Computed values

NaIO2F2 in Cmcm (+2.4% biaxial strain in the (010) plane, other dimensions held) was studied in DFT (PBEsol), where its softest optical mode frequency at q = 0 (negative if unstable) equals 54.39 cm⁻¹, its direction-averaged optical dielectric constant equals 2.692 and its directionally averaged long-wavelength refractive index equals 1.641.